Simulation summary

Formula	System	Theory	Remark	Transition-state energy referenced to the vapor-phase reactant [eV]
dissociation of adsorbed Ir(acac)3 into Ir(CH<sub>3</sub>C(O)CC(CH<sub>3</sub>)O)(acac)2* and H* over Ir(211) at a precoverage of 5.5 H atoms per nm²	1.82 nm² cell, acac: acetylacetonate	r²SCAN+rVV10//rev-vdW-DF2	the same calculation in rev-vdW-DF2 missed its lab check on clean surfaces' barriers; any barrier to entering the layer is left out	-1.70